First-principles data

| formula | symmetry | case | functional | calculated bandgap [eV] |
|---|---|---|---|---|
| scheelite CaWO4 | - | +4.5% shear strain between [110] and [001] | HSE06 | 5.6 |
| Mn2RuGa3 | P4/mmm | - | LDA (VWN) | 0.0 |